| Crystal | Space group | Case | Functional | DOS near EF (about ±0.2 eV) [states/eV per atom] | Elastic strain energy [meV per atom] | Average in-plane stress (tensile positive) [GPa] |
|---|---|---|---|---|---|---|
| molybdenum monoboride | #141 | +1% (100) biaxial strain | r²SCAN | 0.324 | 4.038 | 6.281 |